Computed values

| Crystal | Symmetry | Method | Remark | Formation energy [eV/atom] |
|---|---|---|---|---|
| monoclinic hafnium titanium ruthenium oxide (HfTiRu2O8) | P2/m | DFT-PBEsol | - | -2.15 |
| tetragonal Ru7Cu intermetallic | P4/mmm | vdW-DF | doubtful: it includes the strain energy of another functional's geometry | 0.57 |
| orthorhombic strontium chromium manganese oxide (Sr2CrMnO5) | Ima2 | PBE+U | - | -2.58 |
| orthorhombic titanium tantalum germanide (TiTaGe2) | Pmm2 | MACE-MPA-0 (machine-learned potential) | - | -0.29 |
| orthorhombic Al2BP3 | C222 | DFT-PBEsol | - | -0.35 |
| rhombohedral silver copper chloride (AgCuCl2) | R-3m | DFT-PBEsol | - | -0.34 |
| tetragonal strontium ruthenium tin oxide (Sr2RuSnO6) | P4/mbm | DFT-PBE | - | -1.99 |
| orthorhombic hafnium titanium niobium nitride (Hf2TiNbN4) | Cmmm | DFT-PBEsol | - | -1.78 |
| tetragonal Al2AsSb | P-4m2 | DFT-PBE | - | -0.30 |
| SrCaO2 | R-3m | DFT-PBE | - | -2.81 |
| Na2ZnSiO4 | C2221 | DFT (r2SCAN) | doubtful: it includes the strain energy of another functional's geometry | -2.37 |
| rhombohedral yttrium scandium oxide (Y3ScO6) | R3 | DFT-PBEsol | - | -3.64 |